Calculations on As incorporated on the Si sublattice in tetragonal BaCuAlSi2 [I-4m2] (1 in 10) with SevenNet-0 (machine-learned potential) yield a substitution energy of -0.64 eV. Calculations on a neutral P vacancy (site 1 of 3) in Nb8As3P5 [Cmm2] (32-atom cell, from the pure elements) with GGA-PBEsol yield an E_form of 4.53 eV. Calculations on a neutral Ag-on-Sb antisite defect in tetragonal LiAg2SbS4 [I-4] (32-atom cell, from the pure elements) with SevenNet-l3i5 (machine-learned potential) yield an E_form of 3.34 eV. With PET-OMat-S (machine-learned potential), we obtain for hexagonal SnSiCo6Ge4 [P6/mmm] a compression modulus of 161 GPa. Calculations on a sheet of Hf2NbTe2 [I4/mmm] (3 layers) with LDA yield a work function of 4.09 eV. Calculations on a (0 0 1) slab of tetragonal CsF2 [I4/mmm] (17.8 Å film) with vdW-DF3-opt1 yield a DOS within ~0.2 eV of EF of 0.506 states/eV per atom. With GGA-PBEsol, we obtain for monoclinic Ag2HgSiS3Te [Cm] a frequency of the lowest Γ-point optical mode (negative values denote imaginary frequencies) of 20.54 cm^-1. Calculations on B incorporated on the C sublattice in trigonal TaMoCN [P-3m1] (1 in 8) with BLYP yield a DOS within ~0.4 eV of EF of 0.329 states/eV per atom.